Calculated properties

| crystal | space group | case | theory | remark | result |
|---|---|---|---|---|---|
| hafnium disulphide | Pca2_1 | - | PBEsol | - | directionally averaged hole effective mass (harmonic mean) 0.343 mₑ; highest Γ-point phonon frequency of the simulation cell 380.5 cm⁻¹ |
| ordered Sn0.25Ge0.25Si0.5O2 | Immm | - | PBE | - | directionally averaged hole effective mass (harmonic mean) 1.498 mₑ; enthalpy of mixing ΔH_mix from the Cmmm end members GeSiO4 and SnSiO4 20.92 meV atom⁻¹ |
| Bi2SeSI2 | Pmc2_1 | - | LDA | - | directionally averaged hole effective mass (harmonic mean) 0.480 mₑ; G_Hill 11.58 GPa; VRH Young's modulus 30.23 GPa; highest Γ-point phonon frequency of the simulation cell 266.6 cm⁻¹; Hill-averaged Poisson ratio 0.305; longitudinal acoustic velocity (polycrystalline average) 2.396 km s⁻¹ |
| ordered MoSe0.5S0.5Te | - | sheet | GLLB-SC | - | directionally averaged hole effective mass (harmonic mean) 2.124 mₑ |
| chromatite (calcium chromate) | - | - | TPSS | doubtful | directionally averaged hole effective mass (harmonic mean) 4.818 mₑ |
| HfSSe | P3m1 | sheet, layer number N = 1 | LDA | - | directionally averaged hole effective mass (harmonic mean) 0.184 mₑ |
| Na3LiS4 | P-6m2 | - | PBEsol | - | directionally averaged hole effective mass (harmonic mean) 0.791 mₑ |
| ordered In0.4Ga0.2Al0.4P | R3m | - | revPBE+D3(BJ) | - | directionally averaged hole effective mass (harmonic mean) 0.242 mₑ |
| ordered Na3BSe2.5S0.5 | P1 | - | PBEsol | doubtful | directionally averaged hole effective mass (harmonic mean) 1.488 mₑ |
| SnPtS4 | C2/m | sheet, N = 2 layers | GLLB-SC | - | directionally averaged hole effective mass (harmonic mean) 0.506 mₑ |
| ordered Ca0.5Ba0.5Hf0.5Zr0.5O3 | Pm | - | r²SCAN | doubtful | directionally averaged hole effective mass (harmonic mean) 2.117 mₑ |
| ordered Al0.5In0.25Ga0.25As0.5Sb0.5 | Pmm2 | - | PBE+D3(BJ) | doubtful: the gap is so narrow that the bands may be inverted | directionally averaged hole effective mass (harmonic mean) 0.085 mₑ |
| ordered Sr0.5Ca0.5H2 | Pmc2_1 | - | LDA | - | directionally averaged hole effective mass (harmonic mean) 2.671 mₑ |
| ordered Hg0.4Zn0.6S0.8Se0.2 | Imm2 | - | LDA | - | directionally averaged hole effective mass (harmonic mean) 0.154 mₑ; G_Hill 25.41 GPa; VRH Young's modulus 68.47 GPa; Hill-averaged Poisson ratio 0.347; longitudinal acoustic velocity (polycrystalline average) 4.187 km s⁻¹ |
| FeC2N2Te2 | C2/m | sheet, layer number N = 1 | rev-vdW-DF2 | - | directionally averaged hole effective mass (harmonic mean) 1.713 mₑ |
| Si9Ge3N16 | P1 | - | LDA | doubtful | directionally averaged hole effective mass (harmonic mean) 1.452 mₑ |
| BaSr2Zr2SnO9 | Cmmm | - | r²SCAN | doubtful | directionally averaged hole effective mass (harmonic mean) 1.225 mₑ |
| CrWMo2O12 | P1 | - | PBE+U | doubtful | directionally averaged hole effective mass (harmonic mean) 1.813 mₑ |
| ordered Ge0.5Sn2.5N4 | Pm | - | GLLB-SC | doubtful | directionally averaged hole effective mass (harmonic mean) 2.435 mₑ |
| LN | C2/m | - | PBE | - | directionally averaged hole effective mass (harmonic mean) 1.456 mₑ |
| ordered AlP0.5Sb0.125As0.375 | R3m | - | PBEsol | - | directionally averaged hole effective mass (harmonic mean) 0.258 mₑ; enthalpy of mixing ΔH_mix from the R3m end members Al2PAs and Al2PSb 8.802 meV atom⁻¹ |
| ordered Hf0.5Zr0.25Ti0.25S2 | P2/m | sheet, N = 2 layers | PBE+D3(BJ) | - | directionally averaged hole effective mass (harmonic mean) 0.233 mₑ |
| YScAl2O6 | R3 | - | AM05 | doubtful | directionally averaged hole effective mass (harmonic mean) 1.206 mₑ |
| ordered Al0.2In0.6Ga0.2P | Pm | - | PBE | - | directionally averaged hole effective mass (harmonic mean) 0.188 mₑ; enthalpy of mixing ΔH_mix from the R3m end members In4GaP5 and Al4GaP5 7.887 meV atom⁻¹ |